PBEsol predicts that ZrTiSi (space group P4/nmm) has a bulk modulus of 142 GPa.
SevenNet-0 (machine-learned potential) gives Cu2CdPbSTe3 (space group No. 8) a bulk modulus of 40 GPa.
PBEsol gives Li2ZnGeS2Se2 (space group No. 5) a bulk modulus of 44 GPa.
PET-MAD-S 1.6 (machine-learned potential) gives TiMoCu (space group No. 129) a bulk modulus of 152 GPa.
PET-OMat-S (machine-learned potential) predicts that SnHf2SiO8 (space group No. 12) has a bulk modulus of 204 GPa.
PET-OMat-S (machine-learned potential) gives Y3NbRu4 (space group P4/mmm) a bulk modulus of 131 GPa.
PET-OMAD-S (machine-learned potential) predicts that dhcp palladium has a bulk modulus of 198 GPa. As measured, Pd (phase not stated) has a bulk modulus of 191.7 GPa (single crystal, 260 K, from cubic single-crystal elastic constants).
GFN1-xTB (tight binding) gives TiSi3C4 (space group No. 38) a bulk modulus of 183 GPa.